Simulation summary

amorphous HfO<sub>2</sub>-SiO<sub>2</sub>-ZrO<sub>2</sub>-Ta<sub>2</sub>O<sub>5</sub> (molar ratio 77.7:9.3:9.3:3.6)
functional: r²SCAN+rVV10
remark: a learned potential made the glass
ion-clamped dielectric constant: 4.29
zero-frequency dielectric constant: 19.1

Fe<sub>76</sub>Hf<sub>16</sub>Cr<sub>8</sub> glass
functional: r2SCAN
remark: a learned potential made the glass
harmonic c<sub>V</sub> at 100 K: 0.198 kJ/(kg K)
harmonic c<sub>V</sub> at 150 K: 0.257 kJ/(kg K)
harmonic c<sub>V</sub> at 200 K: 0.286 kJ/(kg K)
harmonic c<sub>V</sub> at 250 K: 0.301 kJ/(kg K)
harmonic c<sub>V</sub> at 300 K: 0.310 kJ/(kg K)
harmonic c<sub>V</sub> at 400 K: 0.319 kJ/(kg K)

amorphous Te<sub>55</sub>Se<sub>40</sub>Ge<sub>5</sub>
functional: r²SCAN+rVV10
remark: a learned potential made the glass; its conductivities tend to be high
Cahill-Watson-Pohl minimum thermal conductivity at T = 300 K: 0.23 W m-1 K-1
high-temperature limit of the Cahill-Pohl minimum thermal conductivity: 0.24 W m-1 K-1
longitudinal sound velocity: 2.15 km s⁻¹
shear wave velocity: 1.14 km s⁻¹

amorphous Ta<sub>2</sub>O<sub>5</sub>-Y<sub>2</sub>O<sub>3</sub>-HfO<sub>2</sub> (molar ratio 59.1:14.8:26.1)
functional: r²SCAN with HSE06's shift
remark: a learned potential made the glass
calculated optical band gap (Tauc): 4.848 eV
index of refraction at 633 nm: 2.085

amorphous SnO<sub>2</sub>-GeO<sub>2</sub> (30 mol% GeO<sub>2</sub>, balance SnO<sub>2</sub>)
functional: r²SCAN+rVV10
remark: a learned potential made the glass
harmonic c<sub>V</sub> at 500 K: 0.481 kJ/(kg K)
harmonic c<sub>V</sub> at 600 K: 0.499 kJ/(kg K)

amorphous Se<sub>64</sub>Sb<sub>20</sub>Si<sub>16</sub>
functional: r²SCAN+rVV10
remark: a learned potential made the glass
average BEC of Sb: 2.85 e
average BEC of Se: -1.50 e
average BEC of Si: 2.39 e

amorphous Hf<sub>16.67</sub>O<sub>66.67</sub>Si<sub>16.67</sub>, substitutional C impurity at the Si site (C<sub>Si</sub>), site-mean value, E<sub>F</sub> = 0 eV relative to the VBM, reservoirs graphite and elemental Si
functional: r2SCAN
remark: the same calculation in HSE06 failed its lab check; a learned potential made the glass
E<sub>f</sub> (q = +1): 5.09 eV
E<sub>f</sub> (q = 0): 5.16 eV
E<sub>f</sub> (q = -1): 9.31 eV
E<sub>f</sub> (q = -2): 12.44 eV

amorphous Si<sub>0.86</sub>Mg<sub>0.14</sub>O<sub>1.7</sub>N<sub>0.11</sub>
functional: HSE06
remark: a learned potential made the glass
calculated band gap (tail states included): 5.362 eV